At the optB88-vdW//rev-vdW-DF2 level, the reaction Mo((CH3)3CN)* → Mo(CH3C(CH2)(CH3)N)* + H* on Mo/N-terminated β-Mo2N(001) (remark: this method puts whole depositions too far uphill; the program warned about an electronic state) shows a reaction energy with each species adsorbed separately of 0.10 eV.
At the r2SCAN+rVV10 level, the reaction HfCp(NMe2)3 → C11H22HfN3* + H* (by C-H scission; HfCp(NMe2)3 = (cyclopentadienyl)tris(dimethylamido)hafnium) at a full inhibitor layer of hexafluoroacetylacetone (enol) (bound by Hhfac → C5HO2F6* + ½ H2; 2.7 per nm²), less one molecule per cell, on bare Cu(111) (1.48 nm² cell) (remark: not checked against measurements; a product has no bond to the surface, and might desorb; the inhibitors move aside, over an unknown barrier) shows an E(adsorbed products) − E(separated reactants) of -0.93 eV.